Calculated properties

Task: estimate the r2SCAN+SOC result for a Pd_Sc^{0} center in Pd3Sc3Mg2 (space group No. 193) (32-atom cell, from the pure elements) (remark: doubtful: it includes the strain energy of another functional's geometry).
Answer: defect formation energy 0.5 eV

Q: What does AM05 give for a Ca_Cu^{0} center in Cu2CaSrP2 (space group No. 164) (24-atom cell, from the pure elements) (remark: doubtful: it includes the strain energy of another functional's geometry)?
A: The defect formation energy is 1.5 eV.

Task: estimate the LDA result for a neutral Na vacancy (site 2 of 2) in Na2LaTlI6 (space group R3) (30-atom cell, from the pure elements) (remark: doubtful: it includes the strain energy of another functional's geometry).
Answer: defect formation energy 3.4 eV

Q: What does AM05 give for a Cd_Hg^{0} center in Zn2HgCdTe4 (space group No. 38) (32-atom cell, from the pure elements) (remark: doubtful: it includes the strain energy of another functional's geometry)?
A: The defect formation energy is -0.2 eV.

Q: What does MACE-MPA-0 (machine-learned potential) give for a V_Se^{0} center in Sn4S3SeTe4 (space group No. 8) (48-atom cell, from the pure elements)?
A: The defect formation energy is 0.9 eV.

Q: What does SevenNet-l3i5 (machine-learned potential) give for a B_i^{0} center in Zn2AgSr3Ba3 (space group No. 157) (27-atom cell, from the pure elements) (remark: doubtful: it relaxed to a cell whose proportions differ from the given one's by over 8%)?
A: The defect formation energy is 1.7 eV.

Q: What does PET-MAD-S 1.6 (machine-learned potential) give for a Pd_i^{0} center in PdK2S2 (space group No. 36) (30-atom cell, from the pure elements)?
A: The defect formation energy is 1.1 eV.

Q: What does r2SCAN+D3(BJ)-ATM+SOC give for a neutral S vacancy (2-fold site) in Ge2TeS2 (space group Cc) (30-atom cell, from the pure elements) (remark: doubtful: it includes the strain energy of another functional's geometry)?
A: The defect formation energy is 1.4 eV.

Task: estimate the PBEsol result for a V_O^{0} center in chromium oxytrifluoride (space group No. 76) (40-atom cell, from the pure elements).
Answer: defect formation energy 1.8 eV

Q: What does r2SCAN give for an Y_Al^{0} center in AlSc4YN6 (space group No. 156) (48-atom cell, from the pure elements)?
A: The defect formation energy is -0.4 eV.

Q: What does r2SCAN give for a Pt_Mg^{0} center in AlPt4Mg2Si3 (space group No. 115) (40-atom cell, from the pure elements)?
A: The defect formation energy is 0.7 eV.

Q: What does SevenNet-l3i5 (machine-learned potential) give for a V_Ca^{0} center in Pd3RhCa4 (space group No. 123) (32-atom cell, from the pure elements)?
A: The defect formation energy is 2.2 eV.

Q: What does PBEsol give for a Ti_Si^{0} center in PtTiSi (space group No. 62) (24-atom cell, from the pure elements)?
A: The defect formation energy is 2.6 eV.

Task: estimate the LDA result for a F_i^{0} center in ordered Sn0.125Si0.875 (space group No. 11) (32-atom cell, Si-rich) (remark: doubtful: it includes the strain energy of another functional's geometry).
Answer: defect formation energy -2.6 eV

Q: What does PBEsol give for a V_Mg^{0} center in Al4MgLi3 (space group No. 115) (32-atom cell, from the pure elements) (remark: doubtful: it relaxed to a cell whose proportions differ from the given one's by over 8%)?
A: The defect formation energy is 0.1 eV.

Q: What does MACE-MPA-0 (machine-learned potential) give for a N_P^{0} center in Al3GaN3P (space group No. 38) (64-atom cell, from the pure elements)?
A: The defect formation energy is -2.5 eV.

Task: estimate the r2SCAN+rVV10 result for a B_i^{0} center in Co3Ta4 (space group No. 191) (28-atom cell, Co-rich).
Answer: defect formation energy 0.3 eV

Q: What does PBEsol give for an I_Te^{0} center in BaTeI (space group No. 12) (30-atom cell, from the pure elements)?
A: The defect formation energy is -0.7 eV.

Task: estimate the SOGGA11 result for a V_Mg^{0} center in Ag2Au5Mg (space group No. 12) (32-atom cell, from the pure elements) (remark: doubtful: it includes the strain energy of another functional's geometry).
Answer: defect formation energy 2.2 eV

Task: estimate the r2SCAN+rVV10 result for a V_Zn^{0} center (12-fold site) in Zn5YMg7 (space group No. 8) (26-atom cell, from the pure elements).
Answer: defect formation energy 1.4 eV

Q: What does HSE06 give for a N_i^{0} center in ZnAgAu2 (space group No. 123) (32-atom cell, from the pure elements) (remark: doubtful: it includes the strain energy of another functional's geometry)?
A: The defect formation energy is 3.3 eV.

Task: estimate the HSE06 result for an In_Zn^{0} center (site 2 of 3) in InZn4Pt3La2 (space group No. 115) (30-atom cell, from the pure elements) (remark: doubtful: it includes the strain energy of another functional's geometry).
Answer: defect formation energy 0.1 eV

Task: estimate the BEEF-vdW result for a Nb_Ru^{0} center (4-fold site) in Ru5Nb3B2 (space group No. 127) (40-atom cell, from the pure elements) (remark: doubtful: it includes the strain energy of another functional's geometry).
Answer: defect formation energy 1.9 eV

Q: What does optB88-vdW give for a V_Rh^{0} center in RhMg2Ca (space group No. 63) (32-atom cell, from the pure elements) (remark: doubtful: it includes the strain energy of another functional's geometry)?
A: The defect formation energy is 1.3 eV.